Simulation summary

[DFT-PBEsol] CrNiSe2 (P-3m1), +0.8% uniaxial strain along [1-100]: total magnetic moment per atom = 0.6 Bohr magnetons per atom
[RPBE] iron digermanide (FeGe2) (Fmmm), -1% (110) biaxial strain: total magnetic moment per atom = 0.0 Bohr magnetons per atom
[DFT-PBE] Sr2RuNbO6 (I4/m), -0.5% biaxial strain in the (001) plane: total magnetic moment per atom = 0.1 Bohr magnetons per atom
[DFT-r2SCAN] lead nickel tungstate (Pb2NiWO6) (Fm-3m), -2% uniaxial strain parallel to [001]: total magnetic moment per atom = 0.2 Bohr magnetons per atom
[PBE+U] EuNi2Si (Pnma): total magnetic moment per atom = 1.7 Bohr magnetons per atom
[WC] TaVNb2S8, sheet, -1.2% biaxial strain in its plane: total magnetic moment per atom = 0.1 Bohr magnetons per atom
[DFT-r2SCAN] LaFeAl2O6 (Fm-3m) (remark: not the ground state): total magnetic moment per atom = 0.5 Bohr magnetons per atom
[PBE+rVV10L] FePtNi (Imm2): total magnetic moment per atom = 1.2 Bohr magnetons per atom
[DFT-PBE] dysprosium oxide telluride (Dy2O2Te) (I4/mmm), +1.5% (001) biaxial strain: total magnetic moment per atom = 2.0 Bohr magnetons per atom
[DFT-PBE] VFe2 (P-3m1): total magnetic moment per atom = 0.6 Bohr magnetons per atom
[DFT (LDA)] VMn3O8 (R-3m), +1.5% uniaxial strain parallel to [11-20]: total magnetic moment per atom = 0.8 Bohr magnetons per atom
[DFT (LDA)] ordered CrP0.5As0.5 (Pmn21), ε = +3% along [010], all other strain components zero: total magnetic moment per atom = 0.4 Bohr magnetons per atom